First-principles data

* orthorhombic BaCuPb2 in #63, same cell size and shape as BaCuSn2: r²SCAN average DOS within approximately ±0.2 eV of the Fermi level 0.412 states/eV per atom
* monoclinic Ga3Ru2Y2 in #12: SevenNet-l3i5 (machine-learned potential) formation energy per atom -0.60 eV/atom
* 1T-platinum ditelluride, (0001)-plane biaxial strain: +1%: HSE12s (remark: doubtful) mean carrier speed at the Fermi energy 5.290 10⁵ m/s
* trigonal SSe7Zn8 in #156: r²SCAN average volume per atom 22.3 A^3/atom
* NbRh in Pmma: HSEsol calculated energy band gap 0.00 eV; vs observed: NbRh (L1_0, P4/mmm): band gap = 0 eV (a metal, no gap)
* rhombohedral Al2Cu3 in #166: r2SCAN+rVV10 average volume per atom 13.0 A^3/atom
* K2MnFeC6N6 in Fm-3m: HSE magnetic moment 0.31 Bohr magnetons per atom
* trigonal dibismuth triselenide (Bi2Se3) in #159, (10-10)-plane biaxial strain: +1%: r²SCAN strain energy 0.733 meV/atom, mean in-plane stress σ_∥ (positive = tensile) 0.404 GPa
* orthorhombic AlIr6Mg5 in #71: HSE average volume per atom 14.4 A^3/atom
* monoclinic AlCl6Sb in #12: r2SCAN+rVV10 orientationally averaged effective hole mass (harmonic average) 2.396 mₑ
* trigonal Nb3PtS6Se2 in #156: HSE (remark: doubtful: it includes the strain energy of another functional's geometry) formation energy per atom -0.89 eV/atom
* orthorhombic Hg2MgTe4Zn in #25, -1% [001] uniaxial strain: HSE average volume per atom 33.2 A^3/atom
* orthorhombic MoNb2Ti in #71: GGA-PBEsol calculated energy band gap 0.00 eV
* MgCdZn2S4 in I-42m, +1.5% biaxial strain in the (001) plane: GGA-PBEsol average volume per atom 21.5 A^3/atom
* hcp lutecium, +1.5% [11-20] uniaxial strain: GGA-PBEsol average DOS within approximately ±0.2 eV of the Fermi level 1.632 states/eV per atom, mean carrier speed at the Fermi energy 3.069 10⁵ m/s, strain energy 1.613 meV/atom, uniaxial stress (tension positive) 1.263 GPa
* trigonal Ga2Mg2S2Se3 in #164: SevenNet-l3i5+D3(BJ) (machine-learned potential) lowest q = 0 optical phonon frequency ν_opt (minus sign if imaginary) 33.28 cm⁻¹